r2SCAN+rVV10 predicts that HP-Bi2O3 has a ρ_calc of 9.99 g cm⁻³, an energy relative to the most stable decomposition products of 27 meV/atom and an E_coh of 4.05 eV per atom. Experiment gives Bi2O3 (P21/c) a cohesive energy of 3.61 eV per atom (heats of formation). Experiment gives Bi2O3 (bismite, P21/c) a density of 9 g/cm³. r2SCAN+rVV10 gives Al6(C3H8N6)F20·2H2O (Fmm2) a ρ_calc of 2.57 g cm⁻³ and an E_coh of 4.84 eV per atom. r2SCAN predicts that Pd2In2Ga (P-3m1) has a ρ_calc of 9.16 g cm⁻³, an energy relative to the most stable decomposition products of 8 meV/atom, an E_coh of 3.72 eV per atom and a DOS(EF) of 0.25 per eV per atom. r2SCAN+U predicts that K2BiNi2V3O12 (I4_1/acd) has a ρ_calc of 4.89 g cm⁻³ and an energy relative to the most stable decomposition products of 37 meV/atom. r2SCAN predicts that Zn4BeO5 (I-4) has a ρ_calc of 5.50 g cm⁻³, an energy relative to the most stable decomposition products of 33 meV/atom and an E_coh of 4.26 eV per atom. r2SCAN predicts that YTh3C2As2 (C2) has a ρ_calc of 9.38 g cm⁻³, an energy relative to the most stable decomposition products of 170 meV/atom, an E_coh of 6.26 eV per atom and a DOS(EF) of 0.47 per eV per atom. r2SCAN+U predicts that ZnPt3O6 (Cmmm) has a ρ_calc of 11.06 g cm⁻³. r2SCAN gives CuIn8O8 (Fm-3m) a ρ_calc of 6.81 g cm⁻³, an energy relative to the most stable decomposition products of 79 meV/atom, an E_coh of 4.07 eV per atom and a DOS(EF) of 0.13 per eV per atom. r2SCAN predicts that SrLa2Be2P4ON10 (P4bm) has a ρ_calc of 4.77 g cm⁻³ and an E_coh of 5.44 eV per atom. r2SCAN predicts that Sr2Si5N8 (Cc) has a ρ_calc of 3.80 g cm⁻³, an energy relative to the most stable decomposition products of 10 meV/atom and an E_coh of 5.73 eV per atom. r2SCAN+rVV10 gives TlBi2 (Cmmm) (non-spin-polarized) a ρ_calc of 11.03 g cm⁻³, an E_coh of 2.48 eV per atom and a DOS(EF) of 0.469 per eV per atom. r2SCAN+rVV10 predicts that CsKSb (P6_3/mmc) has a ρ_calc of 4.00 g cm⁻³, an energy relative to the most stable decomposition products of 26 meV/atom and an E_coh of 2.08 eV per atom. r2SCAN gives Y2Si2O7 (P4_12_12) a ρ_calc of 4.29 g cm⁻³, an energy relative to the most stable decomposition products of 6 meV/atom and an E_coh of 6.91 eV per atom. Measurements on Y2Si2O7 (β, C2/m) find a density of 4.02 g/cm³ (theoretical (X-ray) density). r2SCAN predicts that Be3Al2Th3O12 (Ia-3d) has a ρ_calc of 7.43 g cm⁻³, an energy relative to the most stable decomposition products of 177 meV/atom and an E_coh of 6.96 eV per atom. r2SCAN predicts that AgAu2Ge2Si3P6 (I-42m) has a ρ_calc of 5.78 g cm⁻³, an energy relative to the most stable decomposition products of 18 meV/atom and an E_coh of 3.86 eV per atom. r2SCAN+rVV10 predicts that KTlSe (Pmn21) has a ρ_calc of 5.17 g cm⁻³, an energy relative to the most stable decomposition products of 49 meV/atom and an E_coh of 2.82 eV per atom. r2SCAN gives CuFe4AlS8 (P-4) a ρ_calc of 3.35 g cm⁻³, an energy relative to the most stable decomposition products of 47 meV/atom, an E_coh of 4.18 eV per atom and a DOS(EF) of 0.04 per eV per atom. r2SCAN predicts that SrCa(O2)2 (C2) has a ρ_calc of 3.83 g cm⁻³, an energy relative to the most stable decomposition products of 18 meV/atom and an E_coh of 4.65 eV per atom. r2SCAN gives antiperovskite Li3HTe a ρ_calc of 3.36 g cm⁻³, an energy relative to the most stable decomposition products of 29 meV/atom and an E_coh of 2.74 eV per atom. r2SCAN predicts that perovskite SrSnO3 (Pnma) has a ρ_calc of 6.37 g cm⁻³, an energy relative to the most stable decomposition products of -39 meV/atom and an E_coh of 5.20 eV per atom. Measurements on it find a density of 6.56 g/cm³ (orthorhombic, powder, X-ray density). r2SCAN predicts that HfNiSi (Pnma) has a ρ_calc of 10.18 g cm⁻³, an energy relative to the most stable decomposition products of -44 meV/atom, an E_coh of 6.14 eV per atom and a DOS(EF) of 0.12 per eV per atom. r2SCAN+rVV10 predicts that Cs4Pd (Im-3m) has a ρ_calc of 3.30 g cm⁻³, an energy relative to the most stable decomposition products of 151 meV/atom, an E_coh of 1.36 eV per atom and a DOS(EF) of 0.38 per eV per atom. r2SCAN gives Dy2Se3 (Pnma) a ρ_calc of 7.63 g cm⁻³ and an energy relative to the most stable decomposition products of 30 meV/atom. r2SCAN+rVV10 predicts that Cs2RbBi (P63/mmc) has a ρ_calc of 4.31 g cm⁻³, an energy relative to the most stable decomposition products of 15 meV/atom and an E_coh of 1.75 eV per atom. r2SCAN+U predicts that columbite-type NiV2O6 has a ρ_calc of 4.81 g cm⁻³. r2SCAN predicts that CoCu (P-3m1) has a ρ_calc of 9.16 g cm⁻³, an energy relative to the most stable decomposition products of 52 meV/atom, an E_coh of 4.26 eV per atom and a DOS(EF) of 0.59 per eV per atom. r2SCAN predicts that YAuO2 (R-3m) has a ρ_calc of 8.00 g cm⁻³ and an E_coh of 5.75 eV per atom. r2SCAN predicts that BaNi4F12 (Im-3) has a ρ_calc of 4.42 g cm⁻³, an energy relative to the most stable decomposition products of 89 meV/atom, an E_coh of 4.25 eV per atom and a DOS(EF) of 0.17 per eV per atom. r2SCAN predicts that InAl3SbAs3 (R3m) has a ρ_calc of 4.38 g cm⁻³, an energy relative to the most stable decomposition products of 78 meV/atom and an E_coh of 3.49 eV per atom. r2SCAN gives Y8Pt8O27 (P-4m2) a ρ_calc of 8.49 g cm⁻³, an energy relative to the most stable decomposition products of 135 meV/atom, an E_coh of 5.74 eV per atom and a DOS(EF) of 0.22 per eV per atom. r2SCAN gives ScHfC2 (R-3m) a ρ_calc of 8.13 g cm⁻³, an energy relative to the most stable decomposition products of 124 meV/atom, an E_coh of 7.12 eV per atom and a DOS(EF) of 0.46 per eV per atom. r2SCAN predicts that Li4Ta3NbO12 (R3) has a ρ_calc of 6.75 g cm⁻³, an energy relative to the most stable decomposition products of 1 meV/atom and an E_coh of 6.44 eV per atom.